Computed values

Mn2HfS6 (space group P-3m1) / r²SCAN+rVV10 / density ρ 4.52 g/cm³ / energy relative to competing phases 31 meV per atom / cohesive energy (E_coh) 4.67 eV/atom
Y2ReAl3 (space group R-3m) / DFT (r2SCAN) / density ρ 6.36 g/cm³ / energy relative to competing phases 50 meV per atom / cohesive energy (E_coh) 4.88 eV/atom / Fermi-level density of states 0.59 per eV per atom